Computed values

Ti2CO (11-20) (R-3m), 6.0 Å thick layer by PBEsol => surface energy 2.94 J/m²
Ga4ScAl3P8 (Fmm2) by PBEsol => hole mass (harmonic mean over directions) 0.463 m_e, energy of mixing from GaAlP2 and GaScP2 in the P-4m2 structure 18.55 meV/atom
ordered Ge0.5Sn0.5Si2N4 (Pm) by PBEsol => mean electron mass 0.42 electron masses
TiCrO4 (0 1 0) (Cmmm), 13.0 Å thick layer by PET-OMat-S (machine-learned potential) => surface energy 0.45 J/m²
WVN2 (10-10) (P-3m1), 7.3 Å thick layer by PET-MAD-S 1.6 (machine-learned potential) => surface energy 2.38 J/m²
ordered NaGaSi1.5Ge0.5O6 (P1) by PBEsol => density 4.111 g/cm³, mean distance to the nearest neighbour 1.749 Å, lattice constant a 5.335 Å, lattice constant b 6.510 Å, lattice constant c 6.553 Å, mean distance from Si to its 4 nearest neighbours 1.641 Å
2H-stannic sulfide (P-3m1), ultrathin sheet, 4 ML by HSE06@PBE => ionization potential 7.18 eV [expt.: SnS2 (P-3m1): ionisation energy = 6.54 eV]
Ga5As3Sb2 (Cm) by PET-MAD-S 1.6 (machine-learned potential) => volume 25.1 Å³ per atom
MnFeV2O7 (C2) by PBE => largest spin moment on one atom 3.835 μB
BaSr3Mg2P3Cl3 (Cm) by PBEsol => mean distance from Ba to its 9 nearest neighbours 3.456 Å, mean distance from Sr to its 9 nearest neighbours 3.371 Å
MnFeP2S6 (C2), sheet, 1 layer by rev-vdW-DF2 => energy of formation -0.33 eV per atom
wurtzite CdSe (P63mc), (11-20) surface, 8.6 Å film by HSE06@PBE => calculated smallest direct gap 2.305 eV [expt.: bulk CdSe (hexagonal, P63mc): band gap = 1.74 eV]